Calculated properties

[LAK on r2SCAN geometries] zinc-doped 4H-SiC (P6_3mc) containing 3.0×10²¹ cm⁻³ of substitutional Zn_Si (6.25% of that sublattice), neutral dopant in a periodic supercell, hexagonal site with 4 C neighbors, undoped r2SCAN lattice parameters, 3m site symmetry, without SOC (remark: not checked against measurements; another form is close in energy, and other methods may prefer it; its carriers are neither clearly free nor bound): magnetic moment per dopant atom = 0.38 μB, on-site magnetic moment of zinc = 0.04 μB, magnetization on the sites adjacent to Zn = 0.18 μB
[rev-vdW-DF2] c-CH₂CH₂CH₂CHCH/Rh(100): shortest C-Rh distance (adsorbate C, surface Rh) = 2.15 Å, shortest H-Rh distance (adsorbate H, surface Rh) = 1.94 Å, C–H bond distance in the adsorbate = 1.14 Å, length of the longest C-C bond within the adsorbed species = 1.54 Å
[ωB97M-V//ωB97X-D3(BJ)] the gas-phase protolysis MoHCp(CO)3 + N2H4 → MoH(NH2NH)(CO)3 + CpH (remark: this method missed its lab check on activation energies; the saddle lies below the separated products): enthalpy of activation at 298 K (singlet pathway, from separated reactants) = 142.1 kJ/mol
[PBE0-D3(BJ)/SMD//B3LYP-D4] Ge–O bond scission in GeH(SiH₃)₂-OH, a molecular model of SiGe, via acidic hydrolysis with H₃O⁺ in water, 3 additional explicit H₂O, etchant at 1 mol L⁻¹, associative reaction path (remark: this method missed its lab check): Gibbs energy change ΔG for forming the prereaction complex from the separated reactants at 25 °C = 16.7 kJ/mol, relative Gibbs energy of the intermediate adduct (25 °C, separated reactants taken as zero) = 27.4 kJ/mol, G_rel of transition state 2 (H transfer and Ge–O bond rupture, 25 °C, zero at the isolated reactants) = 26.3 kJ/mol, Gibbs energy ΔG of the post-reactive complex relative to the reactants at infinite separation (25 °C) = 16.5 kJ/mol
[r2SCAN with HSE06 band edges] zinc-blende AlP (space group F-43m), Se on P's site (remark: a further charge may be stable; this method missed its lab check): highest stable charge q = 1 e, lowest thermodynamically stable charge state = 0.00 e
[r2SCAN+rVV10//rev-vdW-DF2] the reaction Mo(CO)6(g) + 8 SiHCl3(g) → MoSi2(s) + 6 SiCl4(g) + 6 CO(g) + 4 H2(g) (remark: this method missed its lab check, putting depositions too far uphill): reaction energy (electronic) = 3.77 eV, reaction Gibbs energy at 200 °C with all gaseous species at partial pressures of 1 bar = -0.50 eV, reaction Gibbs energy at 300 °C with all gaseous species at partial pressures of 1 bar = -1.29 eV, reaction Gibbs energy at 400 °C with all gaseous species at partial pressures of 1 bar = -2.08 eV
[HSE06] interstitial F in amorphous In-Ga-Zn-O with an In:Ga:Zn atomic ratio of 1:3:6, mean over 3 sites with 1 Ga + 1 Zn around the defect's anion (remark: a learned potential made the glass; not checked against measurements; a lower hop is often missed; one hop doesn't show how mobile it is): minimum migration barrier for a single F hop in the -1 charge state = 0.52 eV
[HSE06-D3(BJ)//r2SCAN+rVV10 with a ωB97M-V cluster correction] Si(100)-(2×1):Cl with one Cl on each dimer atom, etch step (*Si)2(*SiCl)SiCl + Cl(g) → (*Si)2SiCl2 + *SiCl• (Cl• breaking the Si-Si dimer bond; biaxially strained by +2%), 1.23 nm² supercell (remark: not checked against measurements; without the halogen atom's spin-orbit coupling): ΔE_ads before reaction (negative if bound) = -0.13 eV, energy of reaction, separated reactants to product = -1.77 eV
[HSE06] wurtzite GaN (space group P63mc), B on Ga's site next to Fe on Ga's site, charge -1, spin 2, about C1 symmetry, nucleus: Ga with 4 N at 1.92 to 1.96 Å, 3.18 Å from the atom with the most spin: C_Q(⁶⁹Ga) = -8.55 MHz, asymmetry parameter of the electric-field-gradient (EFG) tensor = 0.37, atomic spin population (Voronoi partitioning) = 0.006 electrons, s-projected spin magnetization within the atom's PAW sphere = 0.002 electrons, integrated p spin density inside the atomic PAW sphere = 0.002 electrons, N_d↑ − N_d↓ in the atom's PAW sphere = 0.002 electrons
[r2SCAN+rVV10] (101) surface of α-cristobalite SiO₂ with 4.9 Q³ silanols per nm², reaction O-H* + POCl3 → O-POCl2* + HCl (first ligand exchange), cell area 1.63 nm² (remark: this method missed its lab check on barriers): activation energy E_a measured from the adsorbed state = 1.57 eV, relative energy of the TS (separated reactants = 0) = 0.89 eV, E(TS) − E(adsorbed products) = 2.13 eV
[r2SCAN+rVV10] clean Ge(100)-p(2×2) with buckled dimers, band of the torsion of CH3 bonded to N (mixed with the skeletal bend at Hf bonded to two Ge and three N; 4 modes per cell) at the reacting site after the step Hf(NMe2)4 → Hf(NMe2)3* + NMe2*, 1.3 nm² surface cell (remark: the product may have lower forms): mean harmonic wavenumber weighted by IR intensity = 328 cm⁻¹, harmonic wavenumber ν̃ of the deuterated analogue (D instead of H) = 278 cm⁻¹
[LC-ωPBE-D3(BJ)/SMD//B3LYP-D4 with no outer waters] aqueous conversion of [Cd(C6H6O7)(H2O)3] (distorted octahedral, singlet, ligand bound by 1 alcohol OH and 2 carboxyl O, protonated at carboxyl O and coordinated alcohol O) to [Cd(C6H6O7)(H2O)4] (octahedral, singlet, ligand bound by 2 carboxyl O, protonated at alcohol O and carboxyl O), balanced by liquid water; ligand, in any protonation state: citrate (remark: not checked against measurements): standard Gibbs energy change at 25 °C = 26.3 kJ/mol
[PBEsol on HSE06 geometries] tetragonal SrTiO₃ (space group I4/mcm, #140), Re_Ti center, charge 0, spin 3/2, about C4h symmetry, nucleus: Ti with 6 O at 1.93 to 1.96 Å, 3.92 Å from the atom with the most spin, mean of 6 alike (remark: some of the distortion may be the host's own): atomic spin population (Voronoi partitioning) = 0.076 electrons
[r2SCAN+rVV10] a bilayer of PtSSe (S-Pt-Se from the bottom) on SnS2 in AbC BcA stacking, sites lettered from the bottom, anions in capitals, strained to a common lattice (remark: not checked against measurements): VBM relative to the vacuum level above (at 0.31 of the way from Γ to K) = -5.718 eV, layer 1 contribution to the VBM (layers counted from the bottom) = 13 %, layer 2 contribution to the VBM (layers counted from the bottom) = 87 %, conduction band minimum at M relative to the top vacuum level = -4.475 eV, share of the CBM partial charge density in layer 1 from the bottom = 98 %, share of the CBM partial charge density in layer 2 from the bottom = 2 %
[PBE0-D3(BJ)//ωB97X-D3(BJ)] the reactant complex of the gas-phase protolysis IrCl3 + H2O2 → Ir(OOH)Cl2 + HCl, triplet (remark: not checked against measurements; strong spin-orbit coupling is left out): ΔH(298 K) relative to separated reactants = -101.0 kJ/mol
[HSE06-D3(BJ) on r2SCAN+rVV10 geometries] AbbA BccB → AbbA CaaC sliding transition in GaSe-type In₂SSe bilayers with Se faces at the interface (S-In-In-Se below, Se-In-In-S above), bottom-up stacking notation, uppercase anions (remark: not checked against measurements): change in the electrostatic potential offset (upper vacuum plateau minus lower) = 11.5 mV, switchable 2D polarization (half the absolute change in out-of-plane dipole moment per unit area) = 0.051 pC/m
[PBEsol ΔSCF on r2SCAN geometries] amorphous Al₂O₃ film between (110)-oriented molybdenum electrodes, Al atom (bonded to 3 O at 1.82 to 1.86 Å and 3 Mo at 2.78 to 3.00 Å; 2.3 Å into the amorphous Al2O3 from the electrode's outer plane) in a stack (remark: atoms' shifts narrowly missed their lab check; one small model of the interface; the stack has a lower, rebuilt form; the oxide's binding energies are probably too high): Al 2p XPS peak position in binding energy (E_F = 0, calibrated to one measured peak) = 74.15 eV
[HSE06] Al1 N1, Ca_Al-Ti_Al, ground-state structure at each charge state q (remark: its two charges lie on unlike sites or axes; not checked against measurements): charge-state transition level (1+/0) referenced to the VBM = 0.54 eV, rate of change with pressure of E_T − E_V for the (+1/0) level = 0 meV/GPa, pressure coefficient of E_C − ε(+1/0) = 44 meV/GPa
[r2SCAN molecular dynamics] initially bare cubic TaN(100), then modified (added O: 5.2 per nm²), recoil ejection of N from the surface, 0.77 nm² slab at 0 K, N launched at 10.39 eV along the outward normal from 0.81 Å below the top atom, 3 bonds to substrate Ta, single run: out-of-plane kinetic energy of the nitrogen atom at 57.82 fs = 0.86 eV, out-of-plane kinetic energy of the nitrogen atom at 73.14 fs = 0.75 eV
[TASK on r2SCAN+rVV10 geometries] shorted capacitor of wurtzite Al₀.₆₇Sc₀.₃₃N (0001) on Pt(111) and under Pd(111), 8 cation planes thick, ordered alloy with zigzag chains of the rarer cation, fcc Pt and fcc Pd strained to fit the film, abrupt single-domain model, polarized away from the top interface (remark: not checked against measurements): out-of-plane E-field in the film (negative if depolarizing) = 0.7 MV/cm
[optB88-vdW//rev-vdW-DF2] RuCl₂(CO)₃* → RuCl(CO)₃* + Cl* on the Al-terminated RuAl(100) surface with 1.9 CH₃CH(CH₂)CH₃/nm² preadsorbed, supercell area of 1.07 nm² (remark: the same calculation in rev-vdW-DF2 missed its lab check on clean surfaces' barriers; it may split as it lands; no saddle was found on the path; the top lies below the separated reactants or products): E_max(proposed path) − E(adsorbed reactant) = -0.02 eV
[r2SCAN+rVV10] Ge4SeS3 (space group P-1), interstitial Mg, an ordered alloy: Bader charge on Mg for defect charge state q = +2 = 1.67 e
[r2SCAN] a-InGaZnO (In:Ga:Zn = 3:1:2), O atom (bonded to 3 In and 1 Ga; 2.91 Å from the defect) at interstitial H (charge -1; as H on metal; nearest metals Ga at 1.7 Å, In at 1.9 Å, In at 2.3 Å, Zn at 3.2 Å and Ga at 3.5 Å) (remark: such values missed their lab check; a learned potential made the glass; usually not the lowest form at this charge; the sign means little, as η is near 1): ¹⁷O quadrupolar coupling constant C_Q = -2.63 MHz, EFG tensor asymmetry = 0.94
[r2SCAN on r2SCAN+rVV10 geometries] non-crystalline SiOCN with 11 atom % H (represented by Si₄₀O₄₀N₁₈C₁₀H₁₄), reaction Si-N + H2S → Si-SH + H-N of one molecule with one Si-N bond, lowest value found among bonds of this type (remark: barely checked against measurements; the glass is a bond-switching model; probably about 0.2 eV too low, to judge by coupled cluster on molecules; the attacked bond doesn't fully break): energy of the transition state with respect to the separated reactants (free molecule and glass) = 0.47 eV